Q: What does rev-vdW-DF2 give for Ru(PhEt) adsorbed on Ru(0001) (PhEt: ethylbenzene)?
A: The nearest-neighbor distance from adsorbate Ru to surface Ru is 2.49 angstrom, the maximum C–C bond distance in the adsorbate is 1.52 angstrom and the r_max(Ru–C), adsorbate-internal bonds is 2.32 angstrom.